Computed values

| Compound | Symmetry | Case | Method | Remark | Result |
|---|---|---|---|---|---|
| NiCu2Si(100) slab | I-4m2 | d_slab = 7.2 Å | MACE-MPA-0 (machine-learned potential) | - | surface energy 1.6 J/m² |
| Ta4FeCo | I422 | (100) surface, 6.0 Å film | HISS | doubtful: the k-mesh, or the interpolation on it, may be too coarse | density of states within about 0.2 eV of the Fermi level 0.621 states/eV per atom |
| Sr2Au3Al4Sb | P-4m2 | neutral Sr vacancy, 30-atom cell, from the pure elements | HSE06 hybrid DFT | doubtful: it includes the strain energy of another functional's geometry | formation energy 3.0 eV |
| Sc2PdSi2 | P4/mbm | - | TM | - | density of states within about 0.2 eV of the Fermi level 0.544 states/eV per atom |